DFT results

Formula & Case & Method & Remark & log10(R_W(110)/R_Si3N4) for uptake at 250 °C & log10(R_W(110)/R_Si3N4) for uptake at 400 °C \\
\hline
bare W(110) vs. amorphous Si3N4, NH2 and NH densities 4.3 and 4.3 nm⁻² & initial uptake of MoCl5 after the inhibitor 2,2,6,6-tetramethyl-3,5-heptanedione (enol) (100 Pa; a full layer wherever it stays), precursor supplied at 10 Pa & transition-state theory on rev-vdW-DF2//r²SCAN+rVV10 (no better than guessing on published processes) & this method missed its lab check on sticking probabilities; first steps on ideal surfaces, not a film's selectivity; one patch of a glass that a learned potential made; the slab has a lower form; this approach missed its lab check on selectivity; uptake on Si3N4 may be too high; uptake on W(110) may be too high & 0.0 & 0.5 \\